DFT results

Crystal & Space group & System & Functional & Remark & Lattice thermal conductivity along b at 600 K by the Boltzmann equation in a learned potential [W/(m K)] & Lattice thermal conductivity along c at 600 K by the Boltzmann equation in a learned potential [W/(m K)] \\
\hline
CrFe3Si4 & R3 & temperature: 600 & Boltzmann equation in PET-OMat, on a structure that the potential relaxed and DFT didn't & without scattering by electrons or spins; metallic, and in good metals electrons carry most of the heat; the lattice part leaves out scattering by electrons, so may be too high & 6.23 & 6.32 \\